First-principles data

Formula & Symmetry & System & Method & Remark & Average DOS within approximately ±0.2 eV of the Fermi level [states/eV per atom] \\
\hline
CaGa2 & P63/mmc & - & DFT-LDA & - & 0.146 \\
Al$_{7}$Co & P2/m, monoclinic & - & DFT (PBEsol) & - & 0.471 \\
α-Sc & - & (0001) surface plane, 20.3 Å thick film & DFT (PBEsol) & - & 2.272 \\
ZrYCl$_{2}$ & R3m, rhombohedral & free-standing 2D crystal, 1-layer slab & PBE+D3(BJ) & - & 0.919 \\
Pd$_{2}$CaGe$_{2}$ & I4/mmm, tetragonal & (100) surface plane, 6.4 Å thick film & DFT (r2SCAN) & - & 0.522 \\
CuO & - & (101) slab, roughly 8 angstroms thick & DFT (PBEsol) & - & 0.689 \\
orthorhombic Ni$_{3}$Ta & - & (100) surface plane, 4.3 Å thick film & DFT (PBE) & doubtful & 0.752 \\
NaPb3 & Pm-3m & (111) surface, 8.4 Å film & DFT (PBEsol) & - & 0.320 \\